Formula & Space group & Method & Remark & Enthalpy of mixing ΔH$_{mix}$ from the C2/m end members GeSi$_4$ and SnSi$_4$ [meV per atom] \\
\hline
ordered Sn$_{0.1}$Ge$_{0.1}$Si$_{0.8}$ & No. 8 & HSE06 hybrid DFT & doubtful: it includes the strain energy of another functional's geometry & 5.221 \\